| Formula | System | Method | Remark | Out-of-plane polar cation-anion offset in cation plane 13 [Å] | Out-of-plane polar cation-anion offset in cation plane 14 [Å] | Out-of-plane polar cation-anion offset in cation plane 15 [Å] | Out-of-plane polar cation-anion offset in cation plane 16 [Å] |
|---|---|---|---|---|---|---|---|
| shorted MIM structure with TiC(001) plates and a (001)-oriented P4mm BaTiO3 insulator | 16 cation planes thick, ending in TiO2 below and BaO above, rock-salt TiC strained to fit the film, abrupt single-domain model, polarized toward the top interface, planes counted from the interface that the polarization points away from | r²SCAN+rVV10 | not checked against measurements; the electrode is strained by up to 8.2% | 0.12 | 0.10 | 0.12 | 0.10 |